Simulation summary

At the PBEsol+SOC level, a cadmium-on-aluminum substitution (Cd_Al) in Al2MnWO8 (Cmmm) (sublattice concentration 1/4) shows a total magnetic moment per cell of 4.997 μ_B, a largest single-site spin moment (m_max) of 2.615 μ_B and a magnitude of the largest atomic orbital magnetic moment of 0.019 μ_B. At the r2SCAN meta-GGA level, a mercury-on-zinc substitution (Hg_Zn) (next to 1 Rh, 9 Ti and 4 Zn) in Ti3RhZn2 (P4mm) (sublattice concentration 1/8) shows a DOS near EF (about ±0.4 eV) of 0.695 states/eV per atom. According to GGA-PBEsol, Cd2Zn2Se3Te (R3m) has a formation energy of -0.53 eV atom⁻¹. At the optPBE-vdW level, the (001) facet of marcasite-type RuN2 (film 6.7 angstroms in thickness) shows a DOS near EF (about ±0.2 eV) of 0.471 states/eV per atom. According to BLYP, a hafnium-on-scandium substitution (Hf_Sc) in ScBiRu2O6 (R3) (sublattice concentration 1/4) (remark: doubtful: it includes the strain energy of another functional's geometry) has a substitution energy of 0.06 eV. According to GGA-PBEsol, La2Ir2AlGa2 (Cm) has a vL (polycrystal) of 4.109 km/s, a transverse sound velocity vt of the polycrystalline aggregate of 2.088 km/s and a Debye temperature from elastic constants of 256.0 K. At the N12 level, Mg3Pd4Al2 (P-3m1) shows a DOS near EF (about ±0.4 eV) of 0.379 states/eV per atom. At the r2SCAN meta-GGA level, a lead-on-molybdenum substitution (Pb_Mo) in scheelite-type CaMoO4 (I41/a) (sublattice concentration 1/8) (remark: doubtful: it includes the strain energy of another functional's geometry) shows a substitution energy of 9.95 eV.